{"compound": "half-Heusler HoNiSb", "system": "n-type conduction", "method": "r2SCAN+SOC", "remark": "The undoped crystal's own electrons and holes change the coefficient by 10 μV/K or more up to 10¹⁹ per cm³ at 600 K and up to 10²⁰ at 900 K, and the second set's often at heavier doping and lower temperature too. Those values, of which some even have their sign reversed, hang on the gap, and on giving electrons and holes the same relaxation time. In the DFT code and without spin-orbit coupling, HSE06 gives these bands a gap of 0.44 eV", "Seebeck coefficient at 900 K and a carrier concentration of 1e+18 cm⁻³ [μV K⁻¹]": 19, "Seebeck coefficient at 900 K and a carrier concentration of 1e+19 cm⁻³ [μV K⁻¹]": -62, "Seebeck coefficient at 900 K and a carrier concentration of 1e+20 cm⁻³ [μV K⁻¹]": -295, "Seebeck coefficient at 900 K and a carrier concentration of 1e+21 cm⁻³ [μV K⁻¹]": -147}
{"compound": "AlGeTe3", "space_group": "P-31m", "system": "hole-type charge carriers", "method": "r2SCAN+SOC", "remark": "The undoped crystal's own electrons and holes change the coefficient by 10 μV/K or more up to 10¹⁸ per cm³ at 900 K, and the second set's often at heavier doping and lower temperature too. Those values hang on the gap, and on giving electrons and holes the same relaxation time. r2SCAN usually makes a gap too narrow. HSE06 gives these bands a gap of 1.39 eV", "max. power factor/τ (T = 300 K) [×10¹⁰ W/(m K² s)]": 19, "max. power factor/τ (T = 600 K) [×10¹⁰ W/(m K² s)]": 43, "max. power factor/τ (T = 900 K) [×10¹⁰ W/(m K² s)]": 62}
{"compound": "SrAl2Ge2O8", "space_group": "P-3", "method": "r²SCAN", "mean on-site interatomic force constant (IFC) for Sr [N/m]": 93, "mean on-site interatomic force constant (IFC) for Al [N/m]": 466, "mean on-site interatomic force constant (IFC) for Ge [N/m]": 633, "mean on-site interatomic force constant (IFC) for O [N/m]": 299}
{"compound": "Mg2Ta2VO8", "space_group": "C2/c", "method": "r2SCAN+U", "magnetic moment [μ_B/atom]": 0.00}
{"compound": "NiCN2", "space_group": "P63/mmc", "method": "r²SCAN", "calculated Eg^dir [eV]": 1.97}
{"compound": "NaZn(CO3)(OH)", "space_group": "Pc", "method": "r²SCAN", "dominant Raman mode frequency [1/cm]": 3361, "percentage share of the strongest Raman line in the spectrum's area": 22, "Raman scattering efficiency S of the strongest mode [×10⁻⁹ per cm per sr]": 46, "Raman efficiency summed over all modes [×10⁻⁹ per cm per sr]": 210, "average electronic dielectric constant": 2.58}
{"compound": "AgGaCr4Se8", "space_group": "F-43m", "method": "r²SCAN", "mean on-site interatomic force constant (IFC) for Ag [N/m]": 77, "mean on-site interatomic force constant (IFC) for Ga [N/m]": 118, "mean on-site interatomic force constant (IFC) for Cr [N/m]": 167, "mean on-site interatomic force constant (IFC) for Se [N/m]": 135}
{"compound": "CaCrP2O7", "space_group": "P-1", "method": "r2SCAN+U", "magnetic moment [μ_B/atom]": 0.00}
{"compound": "triclinic RhBi2", "system": "n-type conduction", "method": "r2SCAN+SOC", "remark": "The undoped crystal's own electrons and holes change the coefficient by 10 μV/K or more up to 10²⁰ per cm³ at 300 K, up to 10²¹ at 600 K and up to 10²¹ at 900 K, and the second set's often at heavier doping and lower temperature too. Those values, of which some even have their sign reversed, hang on the overlap, and on giving electrons and holes the same relaxation time. HSE06 gives these bands no gap", "Seebeck coefficient at 900 K and a carrier concentration of 1e+18 cm⁻³ [μV K⁻¹]": 4, "Seebeck coefficient at 900 K and a carrier concentration of 1e+19 cm⁻³ [μV K⁻¹]": 4, "Seebeck coefficient at 900 K and a carrier concentration of 1e+20 cm⁻³ [μV K⁻¹]": 0, "Seebeck coefficient at 900 K and a carrier concentration of 1e+21 cm⁻³ [μV K⁻¹]": -25}
{"compound": "skutterudite nickel triphosphide", "method": "r²SCAN", "λep": 0.57, "share of the total EPC constant due to the three lowest-frequency phonon branches [%]": 6, "superconducting transition temperature [K]": 4.8, "superconducting Tc from anisotropic theory [K]": 5.2, "McMillan Tc [K]": 5.3, "Allen-Dynes superconducting critical temperature [K]": 5.4}
{"compound": "EuCrTeO6", "space_group": "P-31c", "method": "r²SCAN", "u_rms of O along c at 298 K [angstrom]": 0.085, "298 K rms displacement ⟨u_⊥c²⟩^(1/2) of oxygen atoms [angstrom]": 0.080}
{"compound": "cesium iodate", "space_group": "R3m", "method": "r²SCAN", "static relative permittivity": 6.4}
{"compound": "RbCd(NO2)3", "space_group": "R3", "method": "r²SCAN", "remark": "signs depend on the cell's orientation", "SHG coefficient d33 [pm/V]": -7.29, "SHG coefficient d31 [pm/V]": -2.60, "SHG coefficient d22 [pm/V]": -0.31, "SHG coefficient d11 [pm/V]": 0.28}
{"compound": "Mg2PdF8", "space_group": "C2/m", "system": "at a temperature of 300 K", "method": "r²SCAN", "phonon frequency at 50% of cumulative κ_lat (grain size 100 nm) [1/cm]": 82, "phonon frequency at 90% of cumulative κ_lat (grain size 100 nm) [1/cm]": 251}
{"compound": "SrLa2HfO6", "space_group": "R3", "system": "n-type conduction", "method": "HSE06+SOC", "Seebeck coefficient at 600 K and a carrier concentration of 1e+18 cm⁻³ [μV K⁻¹]": -508, "Seebeck coefficient at 600 K and a carrier concentration of 1e+19 cm⁻³ [μV K⁻¹]": -312, "Seebeck coefficient at 600 K and a carrier concentration of 1e+20 cm⁻³ [μV K⁻¹]": -138, "Seebeck coefficient at 600 K and a carrier concentration of 1e+21 cm⁻³ [μV K⁻¹]": -73}
{"compound": "BaY2Te4", "space_group": "Pnma", "system": "at a temperature of 300 K", "method": "r2SCAN+rVV10", "κL along a in a single 100 nm grain [W/mK]": 0.90, "lattice thermal conductivity along the b axis within a single 100 nm grain [W/mK]": 2.2, "intragrain lattice thermal conductivity along c for a grain size of 100 nm [W/mK]": 0.97}